r2SCAN shifted to the HSE06 gap gives NaAg2F3 in Pmmn, #59 a refractive index at long wavelengths of 1.76, an electronic permittivity of 3.09, a refractive index at 589 nm of 1.81, a birefringence at long wavelengths of 0.022, a birefringence at 589 nm of 0.029 and an onset of direct absorption at 1 per μm of 3.40 eV.

r2SCAN+rVV10 shifted to the HSE06 gap gives C12H10Br2O6 in P21/c, #14 a refractive index at long wavelengths of 1.77, an electronic permittivity of 3.14, a refractive index at 589 nm of 1.85, a birefringence at long wavelengths of 0.325, a birefringence at 589 nm of 0.450 and a Abbe number of 9.9.

r2SCAN shifted to the HSE06 gap predicts that Ba3Bi(BO3)3 in R-3 has a refractive index at long wavelengths of 1.87, an electronic permittivity of 3.50, a refractive index at 589 nm of 1.91, a birefringence at long wavelengths of 0.032, a birefringence at 589 nm of 0.038 and a Abbe number of 34.

r2SCAN shifted to the HSE06 gap gives BaGe(BO3)2 in R-3, #148 a refractive index at long wavelengths of 1.73, an electronic permittivity of 2.98, a refractive index at 589 nm of 1.74, a birefringence at long wavelengths of 0.054, a birefringence at 589 nm of 0.057 and a Abbe number of 64.

r2SCAN shifted to the HSE06 gap predicts that Li4Ti3S8 in R-3m has a refractive index at long wavelengths of 3.20, an electronic permittivity of 10.2, a refractive index at 589 nm of 3.66, a birefringence at long wavelengths of 0.840, a birefringence at 589 nm of 0.847 and an onset of direct absorption at 1 per μm of 1.01 eV.

r2SCAN shifted to the HSE06 gap predicts that Fr3CrH6 in Fm-3m has a refractive index at long wavelengths of 1.82, an electronic permittivity of 3.33, a refractive index at 589 nm of 1.87, a Abbe number of 27, an onset of direct absorption at 1 per μm of 4.45 eV and a calculated onset above band gap of 0.34 eV.

r2SCAN+U shifted to the HSE06 gap gives NiGaCrO4 in P4122, #91 a refractive index at long wavelengths of 2.03, an electronic permittivity of 4.12, a refractive index at 589 nm of 2.07, a birefringence at long wavelengths of 0.004, a birefringence at 589 nm of 0.005 and a Abbe number of 33.

r2SCAN+rVV10 shifted to the HSE06 gap predicts that C2H14N6O6P2Zn in Fdd2, #43 has a refractive index at long wavelengths of 1.56, an electronic permittivity of 2.43, a refractive index at 589 nm of 1.57, a birefringence at long wavelengths of 0.014, a birefringence at 589 nm of 0.014 and a Abbe number of 56.

r2SCAN+U shifted to the HSE06 gap predicts that Cs2GeVF6 in Fm-3m, #225 has a refractive index at long wavelengths of 1.69, an electronic permittivity of 2.85, a refractive index at 589 nm of 1.72, a Abbe number of 33, an onset of direct absorption at 1 per μm of 3.49 eV and a calculated onset above band gap of 0.09 eV.

r2SCAN+rVV10 shifted to the HSE06 gap predicts that K2Sc2NpSe6 in C2/m has a refractive index at long wavelengths of 2.36, an electronic permittivity of 5.58, a refractive index at 589 nm of 2.56, a birefringence at long wavelengths of 0.254, a birefringence at 589 nm of 0.384 and an onset of direct absorption at 1 per μm of 2.59 eV.

r2SCAN shifted to the HSE06 gap with spin–orbit coupling gives CsLiTeBr6 in P312 a refractive index at long wavelengths of 2.07, an electronic permittivity of 4.28, a refractive index at 589 nm of 2.26, a birefringence at long wavelengths of 0.037, a birefringence at 589 nm of 0.067 and a Abbe number of 5.8.

r2SCAN+rVV10 shifted to the HSE06 gap predicts that BaCu2SnSe4 in I222, #23 has a refractive index at long wavelengths of 2.63, an electronic permittivity of 6.91, a refractive index at 589 nm of 2.99, a birefringence at long wavelengths of 0.194, a birefringence at 589 nm of 0.334 and an onset of direct absorption at 1 per μm of 2.05 eV.